Calculated properties

[r2SCAN] Cs3FO4S (space group P-43m), neutral H interstitial (H(i)), 36-atom simulation cell (remark: doubtful: differences from other cells or methods may come from unequal k-meshes, smearings or other settings): largest spin moment on one atom = 0.772 μB
[HISS] AgCr4MnSe8 (space group I-4m2): largest spin moment on one atom = 4.494 μB
[HSEsol] (100)-oriented FPrS surface (space group P4/nmm), slab thickness = 5.8 Å: largest spin moment on one atom = 1.967 μB
[vdW-DF2] cotunnite-type MnF2 (space group Pnma) (remark: not the ground state): largest spin moment on one atom = 4.573 μB; vs experiment: MnF2 (rutile, P42/mnm): ordered moment = 5 μB (for Mn)